{"formula": "ZnNiSc", "sg": "Pnma", "case": "(112) slab, spin-unpolarized", "xc": "r²SCAN", "work function φ [eV]": 3.91}